r2SCAN gives CaPd5As2 (Immm) a states at the Fermi level of 0.64 per eV per atom.

r2SCAN predicts that La2TcPt3Si4 (P-4m2) has a states at the Fermi level of 0.33 per eV per atom.

r2SCAN gives Nb4Zn (Fmmm) a states at the Fermi level of 0.82 per eV per atom.

r2SCAN predicts that Ag2SbAsSe4 (Imma) has a states at the Fermi level of 0.084 per eV per atom.

r²SCAN+rVV10 gives Eu3TaAs3O (Pnma) a states at the Fermi level of 0.14 per eV per atom.

r2SCAN gives LaNiAl (P21/c) a states at the Fermi level of 0.38 per eV per atom.

r2SCAN gives Sr2Pd4InGa3 (P-4m2) a states at the Fermi level of 0.50 per eV per atom.

r2SCAN predicts that TaGa (Cmcm) has a states at the Fermi level of 0.21 per eV per atom.

r2SCAN gives Mn2Fe2Ru (C2/m) a states at the Fermi level of 0.60 per eV per atom.

r2SCAN gives Pd15Zn4Bi (P4/mmm) a states at the Fermi level of 0.85 per eV per atom.

r2SCAN predicts that RhSn3 (Cmce) has a states at the Fermi level of 0.29 per eV per atom.

r2SCAN predicts that Lu3Os (Pnma) has a states at the Fermi level of 0.62 per eV per atom.

r2SCAN gives Cr3MnNi12 (P4/mmm) a states at the Fermi level of 1.04 per eV per atom.

r2SCAN predicts that Y3PdZn8 (R3m) has a states at the Fermi level of 0.43 per eV per atom.

r2SCAN gives LaNi2Zn (Pmmn) a states at the Fermi level of 0.47 per eV per atom.

r2SCAN gives Ta2Co3Ge (P63/mmc) a states at the Fermi level of 0.89 per eV per atom.

r2SCAN predicts that MnPd2Au2 (C2/m) has a states at the Fermi level of 0.33 per eV per atom.

r2SCAN predicts that CaCu2In9 (I41/amd) has a states at the Fermi level of 0.33 per eV per atom.

r2SCAN predicts that PrRhIn5 (P4/mmm) has a states at the Fermi level of 0.26 per eV per atom.

r2SCAN predicts that CaYPt (Pnma) has a states at the Fermi level of 0.84 per eV per atom.

r2SCAN gives Pd7ZnBi2As2 (C2/m) a states at the Fermi level of 0.41 per eV per atom.

r2SCAN gives ZrAl2Si (Cmcm) a states at the Fermi level of 0.27 per eV per atom.

r2SCAN gives CoNi9Rh2 (P4/mmm) a states at the Fermi level of 1.01 per eV per atom.

r2SCAN predicts that La2Pd6Si (Immm) has a states at the Fermi level of 0.24 per eV per atom.

r²SCAN+rVV10 predicts that CsYbGaTe3 (Cmcm) has a states at the Fermi level of 0.70 per eV per atom.

r²SCAN+rVV10 predicts that ruthenium diselenide (RuSe2) (C2/m) has a states at the Fermi level of 0.042 per eV per atom.

r2SCAN predicts that Ba3CaIr2O9 (P-3m1) has a states at the Fermi level of 0.16 per eV per atom.

r2SCAN gives Sc4NiRu (P4/mmm) a states at the Fermi level of 0.47 per eV per atom.

r²SCAN+rVV10 predicts that AuGeSb (C2) has a states at the Fermi level of 0.031 per eV per atom.

r²SCAN+rVV10 gives Y10C3Bi4 (I4/mmm) a states at the Fermi level of 0.61 per eV per atom.

r2SCAN predicts that Ir3Pt (P4/mmm) has a states at the Fermi level of 1.00 per eV per atom.

r2SCAN gives Pd8GaAs2 (Immm) a states at the Fermi level of 0.34 per eV per atom.